First-principles data

formula  space group  case  functional  remark  ΔE vs. lowest-energy terrace site [eV]
hexagonal Ru  P6_3/mmc  atomic fluorine adsorbed on the (0001) surface, F coordinated to 2 edge Ru at the A step (close-packed, square microfacet) of the unreconstructed stepped (01-19) surface, 10.5 Å mean terrace width, A/B steps alternating, 1 F every 8.1 Å along the step  RPBE on rescaled PBEsol geometries  not checked against measurements  -0.56
cubic Cu  Fm-3m  atomic nitrogen adsorbed on the (111) surface, unreconstructed vicinal (332), close-packed B-type steps (triangular microfacet), terrace width 11.7 Å, one N per 7.6 Å of step length, N at a step site bound to 1 step-edge, 1 terrace and 2 step-foot Cu  GGA-PBEsol  not checked against measurements  -0.18